r²SCAN predicts that orthorhombic BaSr<sub>2</sub>Ga<sub>4</sub> (Immm) has an electrons per atom (filled shells, Ba 5p) of 6.0, a band centre from the Fermi level (filled shells, Ba 5p) of -13.44 eV, an electrons per atom (filled shells, Ga 4s) of 1.3, a band centre from the Fermi level (filled shells, Ga 4s) of -5.94 eV, an electrons per atom (filled shells, Ga 4p) of 2.7 and a band centre from the Fermi level (filled shells, Ga 4p) of -1.65 eV.

r²SCAN gives V5CrAl2 (I4/mmm) an elastic constant (C11) of 291 GPa, an elastic constant (C12) of 85.0 GPa, an elastic constant (C13) of 104 GPa, an elastic constant (C33) of 228 GPa, an elastic constant (C44) of 107 GPa and an elastic constant (C66) of 110 GPa.

r²SCAN predicts that monoclinic Mg<sub>2</sub>Ni<sub>2</sub>In<sub>3</sub> (C2/m) (remark: metallic, and in good metals electrons carry most of the heat) has a bulk over shear modulus of 2.41, a longitudinal sound speed of 4.34 km/s, a transverse sound speed of 2.25 km/s, a mean sound speed of 2.51 km/s, a Debye temperature of 282 K and a minimum lattice thermal conductivity of 0.70 W/(m K).

r²SCAN gives Li4Mg2HgGa (P-4m2) an absorption of a small sphere in water (400 to 700 nm) of 21 μm²/μm³ and an absorption of a small sphere in water (700 to 1350 nm) of 3.6 μm²/μm³.

r2SCAN+rVV10 gives tetragonal ZrP<sub>2</sub>Se<sub>6</sub> (P4<sub>2</sub>/m) a mean Bader basin volume (Zr) of 13.9 Å³, a mean Bader basin volume (P) of 14.4 Å³ and a mean Bader basin volume (Se) of 32.7 Å³.

r²SCAN predicts that orthorhombic PtZn<sub>2</sub> (Immm) has a states at Fermi level with spin-orbit coupling of 0.26 per eV per atom and a cohesive energy with spin-orbit coupling of 3.15 eV/atom.

r²SCAN predicts that tetragonal V<sub>2</sub>MnFe (P4/mmm) has a plasma frequency of 4.78 eV, a rms Fermi velocity of 5.50 ×10⁵ m/s, a resistivity times mean free path of 12.6 ×10⁻¹⁶ Ω m², a lowest plasma frequency of 4.75 eV, a highest plasma frequency of 4.80 eV and a resistivity times mean free path along best axis of 12.4 ×10⁻¹⁶ Ω m².

r2SCAN+U predicts that monoclinic Cu<sub>2</sub>V<sub>2</sub>O<sub>7</sub> (C2/m) has a mean spins with what they induce (Cu) of 1 μB.

r²SCAN gives orthorhombic SrHgCd<sub>2</sub>F<sub>8</sub> (Pmmm) a mean electron mass of 0.51 electron masses.

r²SCAN gives PdSc6Se3S2 (C2/m) a states at the Fermi level of 0.50 per eV per atom.

r²SCAN predicts that rhombohedral CoNi<sub>2</sub>IrAl<sub>4</sub> (R-3m) has an electrons per atom (filled shells, Co 3d) of 8.0, a band centre from the Fermi level (filled shells, Co 3d) of -2.54 eV, an electrons per atom (filled shells, Ni 3d) of 8.9, a band centre from the Fermi level (filled shells, Ni 3d) of -2.79 eV, an electrons per atom (filled shells, Ir 5d) of 8.3 and a band centre from the Fermi level (filled shells, Ir 5d) of -3.97 eV.

HSE06 gives LaAuS2 (Pnnm) a calculated least direct gap of 2.36 eV, a calculated band gap with spin-orbit coupling of 2.06 eV and a calculated least direct gap with spin-orbit coupling of 2.06 eV.